DFT results

| compound | case | method | remark | stable charge with the Fermi level at the VBM of 4H-SiC [e] | stable charge with the Fermi level at the CBM of 4H-SiC [e] |
|---|---|---|---|---|---|
| near-interfacial V_O in a stack of nitrided SiO2 on the polar basal planes of 4H-SiC | 5.4 Å into the amorphous SiO2 from interface 2, the C face, (000-1), of 4H-SiC against nitrided SiO2, at a site bonded to 2 Si | TASK | one site in one model; shallow levels aren't counted; a lower state of another sort isn't counted | 2 | 0.00 |